Calculated properties

[binary-encounter-Bethe (BEB) theory on Hartree-Fock orbitals with an ωB97M-V threshold] gaseous SeO(OH)2, name: dihydroxooxoselenium (remark: this method missed its lab check): peak total electron-impact ionization cross section = 7.71 Å²
[binary-encounter-Bethe (BEB) theory on G0W0 levels//ωB97X-D3(BJ)] gaseous SnF(NH2), name: amidofluorotin (remark: this method missed its lab check): peak total electron-impact ionization cross section = 7.91 Å²